Computed values

r²SCAN predicts that non-crystalline (SiO2)0.8(SrO)0.14(TiO2)0.06 (remark: a learned potential made the glass) has a formation energy per atom (ΔE_f) of -2.994 eV/atom.
r2SCAN+rVV10 gives non-crystalline Ge36As30Te34 (remark: a learned potential made the glass; its conductivities tend to be high) a Cahill-Pohl minimum thermal conductivity at room temperature of 0.34 W m-1 K-1, a high-temperature limit of the Cahill-Pohl minimum thermal conductivity of 0.34 W m-1 K-1, a speed of sound (longitudinal) of 2.72 km/s and a v_T of 1.54 km/s.
HSE gives La on In's site in amorphous InGaZnO4 (mean over sites) (remark: this method failed its lab check; a learned potential made the glass; the carrier often lies away from the defect) an ε(+/0) − E_v of 0.57 eV and an E_c − ε(+/0) of 2.12 eV.
r2SCAN with HSE06's shift gives amorphous As32Se43Te25 (remark: a learned potential made the glass) a refractive index at 1550 nm of 3.352.